Simulation summary

With r2SCAN+rVV10, we obtain for the (001) surface of CaHBr (space group P4/nmm) a surface energy of 0.14 J/m2.
Calculations on the CsLi2Pt3 (10-10) surface (space group P6/mmm, no. 191) with PBE yield a surface energy of 0.63 J/m2.
With PBE, we obtain for the (111) surface of La3Mg (space group Pm-3m) a surface energy of 0.73 J/m2.
With r2SCAN+rVV10, we obtain for the ZrRh (111) surface (space group Pm-3m, no. 221) a surface energy of 1.99 J/m2.
Calculations on the RaPtP (100) surface (space group P2_1/c, no. 14) with r2SCAN yield a surface energy of 0.54 J/m2.
With PBE, we obtain for the CsCl-type ThAs (211) surface a surface energy of 0.95 J/m2.
With PBE, we obtain for the KZrRh5As2 (001) surface (space group P4/mmm, no. 123) a surface energy of 0.32 J/m2.
Calculations on the (01-12) surface of Pt2Pb3 (space group P-3m1) with r2SCAN+rVV10 yield a surface energy of 0.50 J/m2.
With r2SCAN+rVV10, we obtain for the CaLaTeI3 (102) surface (space group P2_1/m, no. 11) (remark: perhaps lowered by a distortion) a surface energy of 0.19 J/m2.
With r2SCAN+rVV10, we obtain for the MgH2F4 (110) surface (space group Pnnm, no. 58) a surface energy of 0.16 J/m2.
Calculations on the (11-20) surface of Ba2NiSi3 (space group P-62m) (no spin) with r2SCAN (remark: perhaps lowered by a distortion) yield a surface energy of 0.81 J/m2.
With r2SCAN, we obtain for the Pr2FeAl4Si2 (001) surface (space group I4/mmm, no. 139) a surface energy of 0.75 J/m2.
Calculations on the Lu2HgS4 (101) surface (space group Pnma, no. 62) with r2SCAN+rVV10 yield a surface energy of 0.84 J/m2.
Calculations on the (112) surface of YNi2B2C (space group I4/mmm) (no spin) with r2SCAN yield a surface energy of 1.67 J/m2.
Calculations on the PbSe3 (001) surface (space group I4/mcm, no. 140) with r2SCAN+rVV10 yield a surface energy of 0.16 J/m2.
With r2SCAN+rVV10, we obtain for the (110) surface of W2O2Se5 (space group C2/c) (remark: perhaps lowered by a distortion) a surface energy of 0.39 J/m2.
Calculations on the Cu2HfBr6 (11-23) surface (space group R-3, no. 148) with r2SCAN+D4 yield a surface energy of 0.13 J/m2.
With r2SCAN+rVV10, we obtain for the LiNiGa2 (110) surface (space group Fm-3m, no. 225) (non-spin-polarized) a surface energy of 1.13 J/m2.
With r2SCAN, we obtain for the (0001) surface of Ba4Pd11Cd2 (space group R-3m) a surface energy of 0.34 J/m2.
Calculations on the Pa3O4N2Br (0001) surface (space group R-3m, no. 166) (differently terminated) with PBE (remark: may be polar) yield a surface energy of 0.69 J/m2.
With r2SCAN, we obtain for the LiPN2 (110) surface (space group Pna2_1, no. 33) (remark: may be polar) a surface energy of 2.31 J/m2.
With r2SCAN, we obtain for the RbPt2Ge2 (001) surface (space group I4/mmm, no. 139) a surface energy of 0.33 J/m2.
Calculations on the NaAlSi (001) surface (space group P4/nmm, no. 129) with r2SCAN+rVV10 yield a surface energy of 0.35 J/m2.
Calculations on the Ca2DySi3 (010) surface (space group Cmcm, no. 63) with r2SCAN yield a surface energy of 0.55 J/m2.